DFT results

formula & space group & system & functional & remark & formation energy [eV] \\
\hline
Ta4InC2As & P-6m2 & neutral As vacancy, 32-atom cell, from the pure elements & HSE06 & doubtful: it includes the strain energy of another functional's geometry & 2.29 \\